Simulation summary

With LC-ωPBE-D3(BJ)/SMD//B3LYP-D4, we obtain for the rupture of the silicon-silicon bond in SiH(OSiH3)2-SiH3 (a molecular model of native oxide on Si) on attack by the OH⁻ ion in water (1 M etchant, 3 more waters treated explicitly, associative channel) (remark: this method missed its lab check) a relative Gibbs energy of TS1 (Si-O bond forming and H transfer, 25 °C, separated reactants taken as zero) of 41.9 kJ/mol.
Calculations on W-O scission by HOAc (aqueous, WO3 modeled as the cluster WO2(OH)-OWO2OH) (extra explicit waters: 3, etchant: 1 M, path: new group binds to the metal first) with ωB97M-V/C-PCM//B3LYP-D4 (remark: this method missed its lab check; includes the metal's uptake of water; the metal may hold too few waters; forms with a further bridge, which can be much lower, were left out) yield a G_rel of the 1st TS (forming W–O bond, 25 °C, zero at separated reactants) of -52.3 kJ/mol, a free energy of intermediate 1 (bond not yet cleaved, new ligand other than water bound to the metal) at 25 °C with respect to the separated reactants of -70.3 kJ/mol, a G_rel of the 2nd TS (H transfer, 25 °C, reference: reactants at infinite separation) of -57.4 kJ/mol, a Gibbs free energy of the second intermediate (bond intact, new non-water ligand on the metal) relative to the separated reactants at 25 °C of -66.8 kJ/mol and a free energy at 25 °C of the third activated complex (cleavage of the W-O bond) with the separated reactants taken as zero of -33.7 kJ/mol.